HSE06 gives In substituting for Ag (site 1 of 3) in SrAg6As2 (space group P4/mmm) (1 in 24) an energy of substitution of -0.40 eV. HSE06 predicts that the (110) surface of Ta3Ru (space group Fm-3m) (4.5 Å film) (remark: doubtful: it includes the strain energy of another functional's geometry) has a surface energy γ of 2.64 J m⁻². MS1 gives Ni2InSn (space group Pmm2) a density of states within about 0.4 eV of the Fermi energy of 0.487 states/eV per atom. r2SCAN predicts that Hf2Zr4CO2 (space group C2/m) has an enthalpy of formation of -1.52 eV/atom.